compound, system, theory, remark, "d(Al_mol···O_inh), shortest [Å]", precursor Al height relative to the top of the undisturbed layer (highest heavy atom) [Å], Bader charge of the adsorbate [e]
amorphous SiO2 surface with an OH density of 4.1 nm⁻², "isopropoxodimethylaluminium adsorbed on a full inhibitor layer of acetic acid (bound by AcOH + OH* → C2H3O2* + H2O; 3.4 per nm²), 1.45 nm² cell", r2SCAN+rVV10, one patch of a glass that a learned potential made; the slab has a lower form, 1.93, 0.4, 0.04